Compound & Space group & Functional & Mean phonon frequency (Bi) [cm-1] & Mean phonon frequency (Mn) [cm-1] & Mean phonon frequency (In) [cm-1] & Mean phonon frequency (S) [cm-1] \\
\hline
BiMnIn$_2$S$_6$ & P2$_1$/m, monoclinic & r2SCAN+rVV10 & 76 & 194 & 116 & 229 \\